Simulation summary

Task: estimate the r²SCAN+rVV10 result for In4As3P in Pmm2.
Answer: modulus of elasticity in shear 29.8 GPa, Young's modulus E 77.3 GPa, Poisson's ratio σ 0.29, theoretical density 5.41 g/cm3, bulk modulus (K) 62.6 GPa and A^U 0.69

Task: estimate the r²SCAN result for Zr2Pt9Bi in P4/mmm.
Answer: absorptive part ε_2 of the interband dielectric function averaged from 800 to 2500 nm 28